We ran r²SCAN+rVV10 on Ac₃TlK₂Se₆ [#164] and found that its calculated VBM–CBM gap is 2.43 eV.
When ThCa₂I₆ [#156] is calculated with r²SCAN+rVV10, the ΔH_f is -1.61 eV atom⁻¹.
We ran RPBE against the same mixture on Al₂BeC₂ [#62] (compare: mixture) and found that its E_RPBE(compound) − E_RPBE(competing-phase mixture) is 31 meV per atom.
We ran r2SCAN on LiCdIn2P3 [I-4m2] and found that its calculated density is 4.60 g/cm³ and its cohesive energy of the solid is 2.93 eV atom⁻¹.
When Li4VO4Cl [P21] is calculated with r2SCAN, the ΔH_f is -2.43 eV atom⁻¹.
We ran r2SCAN on VCaCs₂F₆ [#225] and found that its calculated minimum direct energy gap is 3.02 eV.
When CdBaSb [#12] (temperature: 1200) is calculated with PET-MAD, by classical dynamics at 300 K, the linear thermal expansion coefficient at 300 K from molecular dynamics with a universal interatomic potential is 21.1 ×10⁻⁶ K⁻¹.
When Cu₃LiCl₄ [#5] is calculated with HSE06, the calculated VBM–CBM gap is 3.42 eV.
When Be₃Co₄Si [#229] is calculated with r2SCAN, the ΔH_f is -0.36 eV atom⁻¹.
We ran r2SCAN on Nd₂SrO₄ [#62] (remark: 4f moments left out) and found that its magnetization M is 0.00 μB/atom.
When Ni₉Fe₃Li₂SiP₆ [#174] (double counting: fixed, kelvin: 600) is calculated with PBEsol+DMFT at 600 K with a fixed double counting, paramagnetic, the paramagnetic DMFT band gap is 0.0 eV, the correlation-induced mass enhancement calculated with DMFT is 2.2, the linear specific-heat coefficient γ (DMFT, per f.u.) is 92.4 mJ/(mol K²), the largest persistent on-site moment along one axis in the paramagnetic DMFT solution is 1.1 Bohr magnetons and the largest DMFT instantaneous local moment m_inst along the spin quantisation axis is 2.02 Bohr magnetons.
We ran r2SCAN on Ti2Al5Si [P4/mmm] and found that its atomic volume is 15.2 A^3/atom.